Simulation summary

bixbyite In2O3 (Ia-3), Ge on In's site, S6-symmetric In site, charge +1, no free-carrier scattering by PBEsol (partly with r2SCAN force constants) + T-matrix and Boltzmann transport (remark: the same calculation in r2SCAN missed its lab check on dopants that give free carriers; the defect's scattering is probably a little low) → lattice thermal conductivity at room temperature for a defect concentration of 1 × 10¹⁷ cm⁻³ 12.8 W/(m K), lattice thermal conductivity at room temperature for a defect concentration of 1 × 10¹⁸ cm⁻³ 12.8 W/(m K), lattice thermal conductivity (LTC) with 1 × 10^19 defects/cm^3 at room temperature 12.7 W/(m K), k_ph (300 K, defect conc. 1e20 cm⁻³) 12.2 W/(m K), phononic thermal conductivity at room temperature with 1 × 10²¹ defects per cubic centimetre 9.66 W/(m K)
alpha-alumina (R-3c, #167), Sb atom occupying an Al lattice site, off-centre Sb configuration, q = -2, n_def = 1 × 10^20 cm^-3, phonon–electron scattering omitted by PBEsol (partly with r2SCAN force constants) + T-matrix and Boltzmann transport (remark: the same calculation in r2SCAN missed its lab check on dopants that give free carriers; the defect's scattering is probably a little low; may not be converged in the phonon mesh; the change in the bonds probably reaches beyond the atoms calculated) → κ_L (⊥ c, 300 K) 22.3 W/(m K), phonon thermal conductivity parallel to the c-axis at room temperature 22.4 W/(m K)
beta-Si3N4 (P63/m), Ga on Si's site, charge -1, no free-carrier scattering, averaged over directions by r2SCAN + T-matrix and Boltzmann transport (remark: this method missed its lab check on dopants that give free carriers; the defect's scattering is probably a little low; this method makes the pure crystal's conductivity far too high) → lattice thermal conductivity at room temperature for a defect concentration of 1 × 10¹⁷ cm⁻³ 204 W/(m K), lattice thermal conductivity at room temperature for a defect concentration of 1 × 10¹⁸ cm⁻³ 200 W/(m K), lattice thermal conductivity (LTC) with 1 × 10^19 defects/cm^3 at room temperature 170 W/(m K), k_ph (300 K, defect conc. 1e20 cm⁻³) 93.8 W/(m K), phononic thermal conductivity at room temperature with 1 × 10²¹ defects per cubic centimetre 38.5 W/(m K)
zinc-blende gallium antimonide, Sn atom occupying a Ga lattice site, q = +1, n_def = 1 × 10²⁰ cm⁻³, no scattering by free carriers by PBEsol (partly with r2SCAN force constants) + T-matrix and Boltzmann transport (remark: the same calculation in r2SCAN missed its lab check on dopants that give free carriers; the host's gap nearly or wholly closes in this functional) → κ_lat at room temperature with the defects modeled as pure mass disorder 25.2 W/(m K)
4H-SiC (P63mc), Bi on C's site, 4H polytype, hexagonal (h) C site, charge +1, no free-carrier scattering, averaged over directions by HSE06 (partly with r2SCAN force constants) + T-matrix and Boltzmann transport (remark: the same calculation in r2SCAN missed its lab check on dopants that give free carriers; the defect's scattering is probably a little low; from a small supercell, whose images affect the defect strongly) → lattice thermal conductivity at room temperature for a defect concentration of 1 × 10¹⁷ cm⁻³ 466 W/(m K), lattice thermal conductivity at room temperature for a defect concentration of 1 × 10¹⁸ cm⁻³ 432 W/(m K), lattice thermal conductivity (LTC) with 1 × 10^19 defects/cm^3 at room temperature 310 W/(m K), k_ph (300 K, defect conc. 1e20 cm⁻³) 126 W/(m K)
MgO (Fm-3m), Ag on Mg's site, charge -1, no free-carrier scattering by HSE06 (partly with r2SCAN force constants) + T-matrix and Boltzmann transport (remark: the same calculation in r2SCAN missed its lab check on dopants that give free carriers; the defect's scattering is probably a little low) → lattice thermal conductivity at room temperature for a defect concentration of 1 × 10¹⁷ cm⁻³ 54.8 W/(m K), lattice thermal conductivity at room temperature for a defect concentration of 1 × 10¹⁸ cm⁻³ 54.5 W/(m K), lattice thermal conductivity (LTC) with 1 × 10^19 defects/cm^3 at room temperature 52.1 W/(m K), k_ph (300 K, defect conc. 1e20 cm⁻³) 40.5 W/(m K), phononic thermal conductivity at room temperature with 1 × 10²¹ defects per cubic centimetre 17.8 W/(m K)
cubic diamond (carbon), Cr substitutional, neutral defect with 2 unpaired electrons, concentration 1 × 10²⁰ cm⁻³ by HSE06 (partly with r2SCAN force constants) + T-matrix and Boltzmann transport (remark: the same calculation in r2SCAN missed its lab check; leaves out scattering by the defect's spin or reorientation; from a small supercell, whose images affect the defect strongly) → κ_ph at room temperature for a 20 nm phonon-boundary scattering length 63.2 W/(m K), κ_ph at room temperature for a 100 nm phonon-boundary scattering length 169 W/(m K), κ_ph at room temperature for a 1000 nm phonon-boundary scattering length 322 W/(m K)
zinc-blende indium arsenide, Ga atom occupying an In lattice site, neutral, defect concentration 1 × 10²⁰ cm⁻³ by r2SCAN + T-matrix and Boltzmann transport (remark: this method missed its lab check; the host's gap nearly or wholly closes in this functional) → κ_lat at room temperature with the defects modeled as pure mass disorder 21.9 W/(m K), lattice thermal conductivity κ_L at room temperature including only the force-constant perturbation of the defect 21.7 W/(m K)
cubic BAs (F-43m), interstitial Zn, charge +2, no free-carrier scattering, 1e20 defects/cm³ by r2SCAN + T-matrix and Boltzmann transport (remark: this method missed its lab check on dopants that give free carriers) → κ_ph at room temperature for a 20 nm phonon-boundary scattering length 16.8 W/(m K), κ_ph at room temperature for a 100 nm phonon-boundary scattering length 39.0 W/(m K), κ_ph at room temperature for a 1000 nm phonon-boundary scattering length 70.7 W/(m K)
w-aluminum nitride, S atom occupying a N lattice site, defects of charge +1, no scattering by free electrons or holes, mean over crystal directions by HSE06 (partly with r2SCAN force constants) + T-matrix and Boltzmann transport (remark: the same calculation in r2SCAN missed its lab check on dopants that give free carriers; the defect's scattering is probably a little low) → lattice thermal conductivity at room temperature for a defect concentration of 1 × 10¹⁷ cm⁻³ 340 W/(m K), lattice thermal conductivity at room temperature for a defect concentration of 1 × 10¹⁸ cm⁻³ 335 W/(m K), lattice thermal conductivity (LTC) with 1 × 10^19 defects/cm^3 at room temperature 300 W/(m K), k_ph (300 K, defect conc. 1e20 cm⁻³) 193 W/(m K), phononic thermal conductivity at room temperature with 1 × 10²¹ defects per cubic centimetre 85.4 W/(m K)
zinc-blende boron phosphide, F interstitial, q = +1, n_def = 1 × 10²⁰ cm⁻³, no scattering by free carriers by r2SCAN + T-matrix and Boltzmann transport (remark: this method missed its lab check on dopants that give free carriers; rough, as an atom is too loosely held to be harmonic; its structure depends on the supercell's size) → κ_ph at room temperature for a 20 nm phonon-boundary scattering length 28.9 W/(m K), κ_ph at room temperature for a 100 nm phonon-boundary scattering length 70.4 W/(m K), κ_ph at room temperature for a 1000 nm phonon-boundary scattering length 138 W/(m K)
boron nitride (F-43m, #216), Ru atom occupying a B lattice site, +1 charge state, excluding phonon scattering by free carriers by r2SCAN + T-matrix and Boltzmann transport (remark: this method missed its lab check on dopants that give free carriers; the defect's scattering is probably a little low) → lattice thermal conductivity at room temperature for a defect concentration of 1 × 10¹⁷ cm⁻³ 809 W/(m K), lattice thermal conductivity at room temperature for a defect concentration of 1 × 10¹⁸ cm⁻³ 779 W/(m K), lattice thermal conductivity (LTC) with 1 × 10^19 defects/cm^3 at room temperature 660 W/(m K), k_ph (300 K, defect conc. 1e20 cm⁻³) 340 W/(m K), phononic thermal conductivity at room temperature with 1 × 10²¹ defects per cubic centimetre 90.0 W/(m K)
monoclinic hafnium oxide (P2_1/c, #14), vanadium atom occupying a Hf lattice site, charge state +1, free-carrier scattering neglected, defect concentration 1 × 10²⁰ cm⁻³, directionally averaged by HSE06 (partly with r2SCAN force constants) + T-matrix and Boltzmann transport (remark: the same calculation in r2SCAN missed its lab check on dopants that give free carriers; the host's anharmonic force constants fit less well than usual) → κ_lat at room temperature with the defects modeled as pure mass disorder 12.4 W/(m K)
zinc-blende gallium arsenide, W atom occupying a Ga lattice site, defect charge +1, spin moment 2 μ_B, concentration 1·10²⁰ cm⁻³, neglecting scattering by free electrons and holes by PBEsol (partly with r2SCAN force constants) + T-matrix and Boltzmann transport (remark: the same calculation in r2SCAN missed its lab check on dopants that give free carriers; the defect's scattering is probably a little low; leaves out scattering by the defect's spin or reorientation) → lattice thermal conductivity κ_L at room temperature including only the force-constant perturbation of the defect 26.7 W/(m K)
wurtzite GaN (P63mc), Fe on Ga's site, neutral, 5 unpaired electrons, 1e20 defects/cm³ by HSE06 (partly with r2SCAN force constants) + T-matrix and Boltzmann transport (remark: the same calculation in r2SCAN missed its lab check; leaves out scattering by the defect's spin or reorientation) → κ_L (⊥ c, 300 K) 221 W/(m K), phonon thermal conductivity parallel to the c-axis at room temperature 215 W/(m K)
indium gallium zinc oxide (R3m, #160), Sb atom occupying an In lattice site, ordered cell, q = +2, no phonon-electron scattering, n_def = 1e20 cm⁻³, isotropic average by HSE06 (partly with r2SCAN force constants) + T-matrix and Boltzmann transport (remark: the same calculation in r2SCAN missed its lab check on dopants that give free carriers; the defect's scattering is probably a little low; the real, disordered material conducts heat much less well) → lattice thermal conductivity κ_L at room temperature including only the force-constant perturbation of the defect 23.0 W/(m K)
diamond-cubic germanium, As interstitial, q = -1, n_def = 1 × 10²⁰ cm⁻³, no scattering by free carriers by PBEsol (partly with r2SCAN force constants) + T-matrix and Boltzmann transport (remark: the same calculation in r2SCAN missed its lab check on dopants that give free carriers; from a small supercell, whose images affect the defect strongly; the host's gap nearly or wholly closes in this functional) → lattice thermal conductivity κ_L at room temperature with the defect modeled as a massless force-constant perturbation 24.8 W/(m K)
zinc-blende InP (F-43m), Bi on In's site, neutral by PBEsol (partly with r2SCAN force constants) + T-matrix and Boltzmann transport (remark: the same calculation in r2SCAN missed its lab check; from a small supercell, whose images affect the defect strongly) → lattice thermal conductivity at room temperature for a defect concentration of 1 × 10¹⁷ cm⁻³ 50.3 W/(m K), lattice thermal conductivity at room temperature for a defect concentration of 1 × 10¹⁸ cm⁻³ 45.3 W/(m K), lattice thermal conductivity (LTC) with 1 × 10^19 defects/cm^3 at room temperature 31.6 W/(m K), k_ph (300 K, defect conc. 1e20 cm⁻³) 16.8 W/(m K), phononic thermal conductivity at room temperature with 1 × 10²¹ defects per cubic centimetre 6.55 W/(m K)
beta-gallium oxide (C2/m, #12), Fe interstitial, defect conc. 1E20/cm3, q = +1, 3 unpaired e⁻, directional avg., excl. free-carrier scattering by r2SCAN + T-matrix and Boltzmann transport (remark: this method missed its lab check on dopants that give free carriers; the defect's scattering is probably a little low; leaves out scattering by the defect's spin or reorientation; rough, as an atom is too loosely held to be harmonic) → κ_ph at room temperature for a 20 nm phonon-boundary scattering length 5.19 W/(m K), κ_ph at room temperature for a 100 nm phonon-boundary scattering length 7.95 W/(m K), κ_ph at room temperature for a 1000 nm phonon-boundary scattering length 11.5 W/(m K)
tetragonal rutile tin dioxide, Mo atom occupying a Sn lattice site, charge state +2, free-carrier scattering neglected, defect concentration 1 × 10²⁰ cm⁻³, directionally averaged by HSE06 (partly with r2SCAN force constants) + T-matrix and Boltzmann transport (remark: the same calculation in r2SCAN missed its lab check on dopants that give free carriers; the change in the bonds probably reaches beyond the atoms calculated) → κ_lat at room temperature with the defects modeled as pure mass disorder 46.9 W/(m K)
zinc-blende GeSi (F-43m, #216), La atom occupying a Ge lattice site, chemically ordered cell, net defect charge -1, La relaxes to a quasi-interstitial position next to its vacated site, carrier scattering of phonons omitted by PBEsol (partly with r2SCAN force constants) + T-matrix and Boltzmann transport (remark: the same calculation in r2SCAN missed its lab check on dopants that give free carriers; from a small supercell, whose images affect the defect strongly; the real, disordered material conducts heat much less well; rough, as an atom is too loosely held to be harmonic) → lattice thermal conductivity at room temperature for a defect concentration of 1 × 10¹⁷ cm⁻³ 106 W/(m K), lattice thermal conductivity at room temperature for a defect concentration of 1 × 10¹⁸ cm⁻³ 91.9 W/(m K), lattice thermal conductivity (LTC) with 1 × 10^19 defects/cm^3 at room temperature 54.7 W/(m K), k_ph (300 K, defect conc. 1e20 cm⁻³) 19.2 W/(m K)
diamond cubic Si (Fd-3m), H on Si's site, charge +1, H relaxed off the site, like an interstitial beside a vacancy, no free-carrier scattering by r2SCAN + T-matrix and Boltzmann transport (remark: this method missed its lab check on dopants that give free carriers; rough, as it's largely extrapolated to long waves; rough, as an atom is too loosely held to be harmonic) → phononic thermal conductivity at room temperature with 1 × 10²¹ defects per cubic centimetre 13.8 W/(m K)
zinc-blende gallium phosphide, H interstitial, q = -1, n_def = 1 × 10²⁰ cm⁻³, no scattering by free carriers by PBEsol (partly with r2SCAN force constants) + T-matrix and Boltzmann transport (remark: the same calculation in r2SCAN missed its lab check on dopants that give free carriers; the defect's scattering is probably a little low; may not be converged in the phonon mesh) → κ_ph at room temperature for a 20 nm phonon-boundary scattering length 6.37 W/(m K), κ_ph at room temperature for a 100 nm phonon-boundary scattering length 12.9 W/(m K), κ_ph at room temperature for a 1000 nm phonon-boundary scattering length 22.0 W/(m K)
zinc-blende AlAs (F-43m), Sb on Al's site, charge +2, no free-carrier scattering, 1e20 defects/cm³ by HSE06 (partly with r2SCAN force constants) + T-matrix and Boltzmann transport (remark: the same calculation in r2SCAN missed its lab check on dopants that give free carriers; from a small supercell, whose images affect the defect strongly) → κ_lat at room temperature with the defects modeled as pure mass disorder 41.1 W/(m K)
wurtzite beryllium oxide (P6_3mc, #186), Ge atom occupying a Be lattice site, q = +2, n_def = 1 × 10²⁰ cm⁻³, no scattering by free carriers by r2SCAN + T-matrix and Boltzmann transport (remark: this method missed its lab check on dopants that give free carriers; the defect's scattering is probably a little low) → κ_L (⊥ c, 300 K) 149 W/(m K), phonon thermal conductivity parallel to the c-axis at room temperature 147 W/(m K)
zinc-blende aluminum phosphide, Cu atom occupying an Al lattice site, -2 charge state, excluding phonon scattering by free carriers by PBEsol (partly with r2SCAN force constants) + T-matrix and Boltzmann transport (remark: the same calculation in r2SCAN missed its lab check on dopants that give free carriers; the defect's scattering is probably a little low) → lattice thermal conductivity at room temperature for a defect concentration of 1 × 10¹⁷ cm⁻³ 82.5 W/(m K), lattice thermal conductivity at room temperature for a defect concentration of 1 × 10¹⁸ cm⁻³ 81.0 W/(m K), lattice thermal conductivity (LTC) with 1 × 10^19 defects/cm^3 at room temperature 71.3 W/(m K), k_ph (300 K, defect conc. 1e20 cm⁻³) 44.4 W/(m K), phononic thermal conductivity at room temperature with 1 × 10²¹ defects per cubic centimetre 18.9 W/(m K)